First-principles data

As measured, Ga1 In1 O3 (β-Ga2O3 type, C2/m) has a band gap of 3.3 eV (approximate). We ran revPBE on Ga1 In1 O3 (R3c) and found that its theoretical energy band gap is 1.88 eV.